Calculated properties

Crystal & Symmetry & System & Method & Remark & Result \\
\hline
2H-SrNiO$_{3}$ & - & -1.5% uniaxial strain along [1-100] & PET-OMat-S+D3(BJ) (machine-learned potential) & - & strain energy 1.376 meV/atom; uniaxial tensile stress (negative in compression) -2.490 GPa \\
tetragonal Mg$_{2}$ZnO$_{3}$ & I4/mmm, no. 139 & -0.5% biaxial strain in the (100) plane & PBEsol & - & strain energy 0.627 meV/atom; average of the two in-plane principal stresses (tension taken as positive) -1.832 GPa \\
tetragonal YRuPO & P4/nmm, no. 129 & +0.5% biaxial strain in the (001) plane & SevenNet-0 (machine-learned potential) & - & strain energy 0.733 meV/atom; average of the two in-plane principal stresses (tension taken as positive) 1.491 GPa \\
triclinic C$_{8}$H$_{9}$NSe & P$\bar{1}$, no. 2 & -0.75% biaxial strain in the (001) plane & rVV10 & - & strain energy 0.033 meV/atom; average of the two in-plane principal stresses (tension taken as positive) -0.054 GPa \\
monoclinic NiAg$_{5}$In$_{4}$ & C2/m, no. 12 & +2.4% biaxial strain in the (001) plane, other dimensions held & HSE06 & doubtful & strain energy 9.736 meV/atom \\
tetragonal Fe$_{6}$GaGe & P4/mmm, no. 123 & +3% biaxial strain in the (001) plane, other dimensions held & SevenNet-0 (machine-learned potential) & - & strain energy 24.80 meV/atom; average of the two in-plane principal stresses (tension taken as positive) 10.28 GPa \\
AuPbBi & P3m1 & +2% biaxial strain in the (0001) plane, other dimensions held & PBEsol & doubtful & strain energy 4.029 meV/atom \\
trigonal In$_{2}$Ga$_{3}$Al$_{3}$As$_{8}$ & P3m1, no. 156 & -2.4% biaxial strain in the (10-10) plane & PBEsol & - & strain energy 12.28 meV/atom; average of the two in-plane principal stresses (tension taken as positive) -3.394 GPa \\
cubic YNiSb & F$\bar{4}$3m, no. 216 & -1.6% biaxial strain in the (001) plane & PBEsol & - & strain energy 8.690 meV/atom \\
La3B2C2N2 & C2/m & -0.5% biaxial strain in the (100) plane & CHGNet 0.3.0 (machine-learned potential) & - & strain energy 0.304 meV/atom; average of the two in-plane principal stresses (tension taken as positive) -0.586 GPa \\
NiCdF6 & R-3 & -1% uniaxial strain along [0001] & r2SCAN & - & strain energy 0.238 meV/atom; uniaxial tensile stress (negative in compression) -0.558 GPa \\
In3Ga4P3Sb4 & R3m & +2.25% uniaxial strain along [0001] & PBEsol & - & strain energy 3.994 meV/atom; uniaxial tensile stress (negative in compression) 2.022 GPa \\